DFT results

formula; symmetry; theory; absorptive part of the interband relative permittivity at 0.5 eV; absorptive part of the interband relative permittivity at 0.75 eV; absorptive part of the interband relative permittivity at 1 eV; absorptive part of the interband relative permittivity at 1.25 eV; absorptive part of the interband relative permittivity at 1.5 eV; absorptive part of the interband relative permittivity at 2 eV
Ti6VIn; R-3m; r2SCAN; 41; 33; 28; 28; 24; 21